First-principles data

scalar-relativistic r²SCAN gives the magnesium–lead neutral-atom pair in isolation (lowest state found, V(r)/(Z_1Z_2e²/4πε_0r)) (remark: not checked against measurements; lacks spin-orbit coupling, which matters here) a screening function (1 Å apart) of 0.00917, a screening function (1.1 Å apart) of 0.00654, a screening function (1.2 Å apart) of 0.00472, a screening function (1.3 Å apart) of 0.00345, a screening function (1.4 Å apart) of 0.00254 and a screening function (1.5 Å apart) of 0.00187.
scalar-relativistic r²SCAN gives the zirconium–rhodium neutral-atom pair in isolation (lowest state found, V(r)/(Z_1Z_2e²/4πε_0r)) (remark: not checked against measurements) a screening function (0.3 Å apart) of 0.124, a screening function (0.35 Å apart) of 0.0984, a screening function (0.4 Å apart) of 0.0794, a screening function (0.45 Å apart) of 0.0627, a screening function (0.5 Å apart) of 0.0503 and a screening function (0.6 Å apart) of 0.0341.
scalar-relativistic r²SCAN gives the gallium–cadmium neutral-atom pair in isolation (lowest state found, V(r)/(Z_1Z_2e²/4πε_0r)) (remark: not checked against measurements) a screening function (0.7 Å apart) of 0.0225, a screening function (0.8 Å apart) of 0.0159, a screening function (0.9 Å apart) of 0.0113, a screening function (1 Å apart) of 0.00796, a screening function (1.1 Å apart) of 0.00548 and a screening function (1.2 Å apart) of 0.00377.
scalar-relativistic r²SCAN gives an isolated pair of neutral Cl and K atoms (lowest electronic state found, the interaction energy over the bare nuclei's repulsion) (remark: not checked against measurements) a screening function (0.45 Å apart) of 0.0985, a screening function (0.5 Å apart) of 0.0827, a screening function (0.6 Å apart) of 0.0609, a screening function (0.7 Å apart) of 0.0469, a screening function (0.8 Å apart) of 0.0356 and a screening function (0.9 Å apart) of 0.0260.
scalar-relativistic r²SCAN gives the germanium–tin neutral-atom pair in isolation (lowest state found, V(r)/(Z_1Z_2e²/4πε_0r)) (remark: not checked against measurements) a screening function (0.7 Å apart) of 0.0232, a screening function (0.8 Å apart) of 0.0163, a screening function (0.9 Å apart) of 0.0112, a screening function (1 Å apart) of 0.00757, a screening function (1.1 Å apart) of 0.00515 and a screening function (1.2 Å apart) of 0.00353.
scalar-relativistic r²SCAN gives the chlorine–hafnium neutral-atom pair in isolation (lowest state found, V(r)/(Z_1Z_2e²/4πε_0r)) (remark: not checked against measurements) a screening function (0.3 Å apart) of 0.122, a screening function (0.35 Å apart) of 0.0949, a screening function (0.4 Å apart) of 0.0751, a screening function (0.45 Å apart) of 0.0595, a screening function (0.5 Å apart) of 0.0473 and a screening function (0.6 Å apart) of 0.0308.
scalar-relativistic r²SCAN predicts that an isolated pair of neutral As and Xe atoms (lowest electronic state found, the interaction energy over the bare nuclei's repulsion) (remark: not checked against measurements) has a screening function (0.3 Å apart) of 0.122, a screening function (0.35 Å apart) of 0.0971, a screening function (0.4 Å apart) of 0.0775, a screening function (0.45 Å apart) of 0.0614, a screening function (0.5 Å apart) of 0.0496 and a screening function (0.6 Å apart) of 0.0339.
scalar-relativistic r²SCAN gives the cadmium–iridium neutral-atom pair in isolation (lowest state found, V(r)/(Z_1Z_2e²/4πε_0r)) (remark: not checked against measurements; lacks spin-orbit coupling, which matters here) a screening function (1.8 Å apart) of 0.000270, a screening function (2 Å apart) of 8.85e-05, a screening function (2.2 Å apart) of -2.76e-06 and a screening function (2.4 Å apart) of -4.43e-05.
scalar-relativistic r²SCAN gives the gallium–niobium neutral-atom pair in isolation (lowest state found, V(r)/(Z_1Z_2e²/4πε_0r)) (remark: not checked against measurements) a screening function (1.3 Å apart) of 0.00273, a screening function (1.4 Å apart) of 0.00192, a screening function (1.5 Å apart) of 0.00132, a screening function (1.6 Å apart) of 0.000882, a screening function (1.8 Å apart) of 0.000342 and a screening function (2 Å apart) of 2.72e-05.
scalar-relativistic r²SCAN predicts that the hydrogen–copper neutral-atom pair in isolation (lowest state found, V(r)/(Z_1Z_2e²/4πε_0r)) (remark: not checked against measurements) has a screening function (1.2 Å apart) of -0.00661.
scalar-relativistic r²SCAN gives an isolated pair of neutral C and Mo atoms (lowest electronic state found, the interaction energy over the bare nuclei's repulsion) (remark: not checked against measurements) a screening function (0.125 Å apart) of 0.399, a screening function (0.15 Å apart) of 0.346, a screening function (0.2 Å apart) of 0.270, a screening function (0.25 Å apart) of 0.218, a screening function (0.3 Å apart) of 0.173 and a screening function (0.35 Å apart) of 0.138.
scalar-relativistic r²SCAN predicts that an isolated pair of neutral K and Y atoms (lowest electronic state found, the interaction energy over the bare nuclei's repulsion) (remark: not checked against measurements) has a screening function (0.25 Å apart) of 0.189, a screening function (0.3 Å apart) of 0.149, a screening function (0.35 Å apart) of 0.121, a screening function (0.4 Å apart) of 0.0974, a screening function (0.45 Å apart) of 0.0777 and a screening function (0.5 Å apart) of 0.0632.